Computed values

Formula	Space group	Method	Result
teepleite (BClH4Na2O4)	-	r2SCAN meta-GGA	mean Bader charge on sodium atoms 0.89 e; mean Bader charge on hydrogen atoms 0.57 e; mean Bader charge on boron atoms 2.43 e; mean Bader charge on oxygen atoms -1.42 e; mean Bader charge on chlorine atoms -0.80 e
titanium manganese aluminum carbide (Ti2Mn4Al3C3)	C2/c, #15	r2SCAN meta-GGA	mean Bader charge on titanium atoms 1.47 e; mean Bader charge on manganese atoms 0.36 e; mean Bader charge on aluminum atoms 0.08 e; mean Bader charge on carbon atoms -1.53 e
MoSb	P4/nmm	r²SCAN+rVV10	mean Bader charge on molybdenum atoms 0.12 e; mean Bader charge on antimony atoms -0.12 e
LiMoO2	C2/m	r²SCAN+U	mean Bader charge on lithium atoms 0.91 e; mean Bader charge on molybdenum atoms 1.84 e; mean Bader charge on oxygen atoms -1.38 e
radium rhodium fluoride (RaRhF5)	Immm, #71	r2SCAN meta-GGA	mean Bader charge on radium atoms 1.79 e; mean Bader charge on rhodium atoms 1.65 e; mean Bader charge on fluorine atoms -0.69 e
CaVB4	P6/mmm	r2SCAN meta-GGA	mean Bader charge on calcium atoms 1.19 e; mean Bader charge on vanadium atoms 1.40 e; mean Bader charge on boron atoms -0.65 e
C15H14Br2N2O3	P-1, #2	r²SCAN+rVV10	mean Bader charge on carbon atoms 0.20 e; mean Bader charge on hydrogen atoms 0.18 e; mean Bader charge on oxygen atoms -1.21 e; mean Bader charge on nitrogen atoms -0.85 e; mean Bader charge on bromine atoms -0.08 e
Ni2Rh3Pt	C2/m	r2SCAN meta-GGA	mean Bader charge on nickel atoms 0.28 e; mean Bader charge on rhodium atoms -0.02 e; mean Bader charge on platinum atoms -0.50 e
Cs2HHgO	P21/m, #11	r²SCAN+rVV10	mean Bader charge on cesium atoms 0.72 e; mean Bader charge on mercury atoms -0.58 e; mean Bader charge on oxygen atoms -1.34 e; mean Bader charge on hydrogen atoms 0.47 e
La-Pd-Ga compound LaPd4Ga2	P42/mnm, #136	r2SCAN meta-GGA	mean Bader charge on lanthanum atoms 1.58 e; mean Bader charge on palladium atoms -0.53 e; mean Bader charge on gallium atoms 0.27 e
Ce-Ir-Sn compound CeIr2Sn2	P4/nmm, #129	r2SCAN meta-GGA	mean Bader charge on cerium atoms 1.64 e; mean Bader charge on iridium atoms -1.32 e; mean Bader charge on tin atoms 0.51 e
Bi4GeTe7	P-3m1, #164	r²SCAN+rVV10	mean Bader charge on bismuth atoms 0.76 e; mean Bader charge on germanium atoms 0.48 e; mean Bader charge on tellurium atoms -0.50 e
lanthanum gold tin germanide (La2Au3SnGe4)	P-4m2, #115	r2SCAN meta-GGA	mean Bader charge on lanthanum atoms 1.62 e; mean Bader charge on gold atoms -0.96 e; mean Bader charge on tin atoms 0.05 e; mean Bader charge on germanium atoms -0.10 e
Li5YO4	P2/m	r2SCAN meta-GGA	mean Bader charge on lithium atoms 0.88 e; mean Bader charge on yttrium atoms 2.13 e; mean Bader charge on oxygen atoms -1.63 e
WRhPt2	I-4m2	r2SCAN meta-GGA	mean Bader charge on tungsten atoms 1.30 e; mean Bader charge on rhodium atoms -0.16 e; mean Bader charge on platinum atoms -0.57 e
Pt-Cu-Zn compound PtCu2Zn8	Imm2, #44	r2SCAN meta-GGA	mean Bader charge on platinum atoms -1.12 e; mean Bader charge on copper atoms -0.25 e; mean Bader charge on zinc atoms 0.20 e